Simulation summary

At the PBEsol on r2SCAN geometries level, Cd on Ta's site in TaC in Fm-3m (remark: not checked against measurements) shows a defect formation energy of dissolved Cd, chemical potentials fixed by bulk Cd and bulk Ta of 5.46 eV.
At the r2SCAN+rVV10 on rescaled r2SCAN geometries level, F bound to the Co vacancy in cubic CoSi2 in No. 225 (F neighboring 2 Si, incl. Co vacancy formation, μ_F from F2(g), μ_Co from pure Co) (remark: not checked against measurements) shows a solution energy without ZPE correction of 0.07 eV and an energy of dissolution (r2SCAN ZPVE included) of 0.09 eV.
At the optB86b-vdW on r2SCAN geometries level, Mg on Ta's site in TaN in P-6m2 (rich limits set by the pure elements or spontaneous vacancies, ignoring other compounds) (remark: not checked against measurements) shows a dissolution energy of Mg from bulk Mg (Ta-rich) of 2.37 eV and a dissolution energy of Mg from bulk Mg (N-rich) of -0.30 eV.
According to RPBE on r2SCAN geometries, interstitial Na (Na_i) in tetragonal IrO2 in No. 136 (remark: not checked against measurements) has a dissolution energy of Na, referenced to bulk Na of 1.60 eV.
According to r2SCAN+rVV10 on rescaled r2SCAN geometries, interstitial N (N_i) in cubic Ni3Al in No. 221 (energetically favored site, nitrogen surrounded by 6 Ni, supplied by NH3 decomposition giving off H2) (remark: not checked against measurements; run without spin, though r2SCAN would give the crystal moments) has a solution energy without ZPE correction of 0.61 eV and an energy of dissolution (r2SCAN ZPVE included) of 0.21 eV.
According to r2SCAN, Sn on the N site (Sn_N) in trigonal Nb2N in No. 162 (most stable of the symmetry-inequivalent sites) (remark: not checked against measurements) has a heat of solution of tin (references: bulk Sn, N2) of 8.96 eV.
At the optB86b-vdW on r2SCAN geometries level, Cd on the Si site (Cd_Si) in hexagonal NbSi2 in No. 180 (remark: not checked against measurements) shows a defect formation energy of dissolved Cd, chemical potentials fixed by bulk Cd and bulk Si of 2.06 eV.
At the r2SCAN level, Bi on the C site (Bi_C) in hexagonal Ta2AlC in No. 194 (remark: not checked against measurements) shows a solution energy of Bi relative to bulk Bi and diamond of 11.34 eV.
According to RPBE on rescaled r2SCAN geometries, F bound to the N vacancy in tetragonal Ta4N5 in No. 87 (symmetry-distinct N site of lowest energy, 4 F–Ta and 12 F–N contacts, vacancy creation included, F via conversion of HF to H2, elemental N reservoir) (remark: not checked against measurements) has a solution energy without ZPE correction of 2.42 eV and an energy of dissolution (r2SCAN ZPVE included) of 2.35 eV.
According to RPBE on r2SCAN geometries, Mg on the vanadium site (Mg_V) in hexagonal VN in No. 187 (remark: not checked against measurements; a structure wasn't relaxed in its final electronic state) has a defect formation energy of dissolved Mg, chemical potentials fixed by bulk Mg and bulk V of 2.98 eV.
At the PBEsol on r2SCAN geometries level, Ga on the W site (Ga_W) in trigonal W2C in No. 162 (remark: not checked against measurements) shows a defect formation energy of dissolved Ga, chemical potentials fixed by bulk Ga and bulk W of 1.69 eV.
According to r2SCAN, Cd on the Al site (Cd_Al) in cubic NiAl in No. 221 (rich limits from the elemental reference phases or the onset of spontaneous vacancy formation, neglecting secondary compound phases) (remark: not checked against measurements) has a dissolution energy of Cd from bulk Cd (Ni-rich) of 0.54 eV and a dissolution energy of Cd from bulk Cd (Al-rich) of 1.59 eV.
According to rev-vdW-DF2 on r2SCAN+rVV10 geometries, one Ar atom in amorphous GeSe network (lowest-energy site in one cell, centered 2.74 Å from the nearest atom of the pristine glass, shortest contact Ar–Se 3.34 Å) (remark: not checked against measurements; a learned potential made the glass) has a solution energy E_sol (gas-phase reference, negative = bound) of 0.21 eV.
At the r2SCAN+rVV10 on rescaled r2SCAN geometries level, B bound to the Co vacancy in cubic CoSi in No. 198 (B coordinated by 3 Co and 4 Si, vacancy formation energy included, B referenced to α-rhombohedral boron and removed Co to elemental Co) (remark: not checked against measurements) shows a solution energy without ZPE correction of 3.82 eV.
According to r2SCAN, Zn on the Si site (Zn_Si) in cubic RuSi in No. 221 (rich limits from the elemental reference phases or the onset of spontaneous vacancy formation, neglecting secondary compound phases) (remark: not checked against measurements; may not be converged with the cell's size) has a dissolution energy of Zn from bulk Zn (Ru-rich) of -0.21 eV and a dissolution energy of Zn from bulk Zn (Si-rich) of 0.06 eV.
According to RPBE on rescaled r2SCAN geometries, P bound to the Al vacancy in tetragonal Ru2Al3 in No. 139 (symmetry-distinct Al site of lowest energy, 5 P–Ru and 5 P–Al contacts, vacancy creation included, P via conversion of PH3 to H2, elemental Al reservoir) (remark: not checked against measurements) has a solution energy without ZPE correction of 0.01 eV and an energy of dissolution (r2SCAN ZPVE included) of -0.16 eV.
According to optB86b-vdW on r2SCAN geometries, Ga on the Ni site (Ga_Ni) in trigonal Ni2Al3 in No. 164 (remark: not checked against measurements) has a defect formation energy of dissolved Ga, chemical potentials fixed by bulk Ga and bulk Ni of 1.62 eV.
According to PBEsol on r2SCAN geometries, amorphous Ge2As3Se5 with one added Mo atom (+3 charge state, Fermi level at the middle of the gap, averaged over supercells using the most stable site in each) (remark: not checked against measurements; a learned potential made the glass; the guest binds to a flaw of the glass in some cells; this method may prefer other sites) has a heat of solution relative to bulk Mo of 1.94 eV and an E_sol vs. isolated Mo atom of -5.18 eV.
According to PBEsol on r2SCAN geometries, amorphous Ta75Si25 with one added Zr atom (relaxed from the largest voids, site-averaged) (remark: not checked against measurements; a learned potential made the glass) has a heat of solution relative to bulk Zr of 1.50 eV.
According to r2SCAN on r2SCAN+rVV10 geometries, one NH3 molecule in borosilicate glass with four B to 15 Si (modelled as Si30B8O72) (at one cell's lowest site, centred 2.13 Å from the nearest atom of the undisturbed glass, closest contact N to B 1.66 Å) (remark: not checked against measurements; the glass is a bond-switching model) has a solution energy E_sol (gas-phase reference, negative = bound) of -0.83 eV.
At the r2SCAN+rVV10 level, one Ar atom in amorphous GeO2 network (lowest-energy site in one cell, centered 2.97 Å from the nearest atom of the pristine glass, shortest contact Ar–O 3.08 Å) (remark: not checked against measurements; a learned potential made the glass) shows a solution energy E_sol (gas-phase reference, negative = bound) of -0.23 eV and a ZPE correction to the solution energy of 0.01 eV.
At the r2SCAN level, Mn on the Si site (Mn_Si) in orthorhombic ZrSi2 in No. 63 (most stable of the symmetry-inequivalent sites) (remark: not checked against measurements) shows a defect formation energy of dissolved Mn, chemical potentials fixed by bulk Mn and bulk Si of 0.62 eV.
According to r2SCAN on r2SCAN+rVV10 geometries, one H2 molecule in silicon-rich hydrogenated amorphous silicon nitride (SiN:H) with 13% H (modelled as Si52N56H16) (at one cell's lowest site, centred 2.24 Å from the nearest atom of the undisturbed glass, closest contact H to H 2.16 Å) (remark: not checked against measurements; the glass is a bond-switching model) has a solution energy E_sol (gas-phase reference, negative = bound) of -0.01 eV.
At the r2SCAN level, Cd on the Nb site (Cd_Nb) in tetragonal NbAl3 in No. 139 (remark: not checked against measurements) shows a defect formation energy of dissolved Cd, chemical potentials fixed by bulk Cd and bulk Nb of 3.75 eV.